| Crystal | Symmetry | Functional | net magnetic moment μ [Bohr magnetons per atom] |
|---|---|---|---|
| orthorhombic LaCuO$_{3}$ | Pnma | r2SCAN meta-GGA | 0.00 |
| CaY2Pd | Cmcm | r2SCAN meta-GGA | 0.32 |
| RbGd2Ag3Te5 | Cmcm | r2SCAN+rVV10 | 0.00 |
| monoclinic K$_{3}$Mn(AsO$_{4}$)$_{2}$ | C2/m | r2SCAN+U | 0.00 |
| tetragonal Ti$_{2}$CrRu | P4/mmm | r2SCAN meta-GGA | 0.43 |
| tetragonal FeOF | P4$_{2}$/m | r2SCAN+U | 0.00 |
| tetragonal NiPtSnO$_{6}$ | P4$_{2}$nm | r2SCAN+U | 0.00 |
| orthorhombic Mn$_{3}$Ru$_{4}$Ga | Pmmm | r2SCAN meta-GGA | 0.43 |
| monoclinic Co$_{2}$VSe$_{4}$ | Cm | r2SCAN meta-GGA | 0.43 |
| LiMn3S6 | C2/m | r2SCAN meta-GGA | 1.00 |
| Ag2Cu3F8 | C2/m | r2SCAN meta-GGA | 0.23 |
| trigonal NiCr$_{2}$Te$_{6}$ | P$\bar{3}$1m | r2SCAN+rVV10 | 0.00 |
| orthorhombic VFeNiRu | Pmmm | r2SCAN meta-GGA | 0.61 |
| Nb2V2W | Cmcm | r2SCAN meta-GGA | 0.00 |
| monoclinic Zr$_{2}$NiSb | P2$_{1}$/m | r2SCAN meta-GGA | 0.00 |
| orthorhombic Ti$_{3}$VO$_{8}$ | C222 | r2SCAN+U | 0.08 |